Formula	Symmetry	Method	DOS within ~0.2 eV of EF [states/eV per atom]
Pb₂TiRuO₆	P4/mmm, #123	DFT-PBEsol	0.369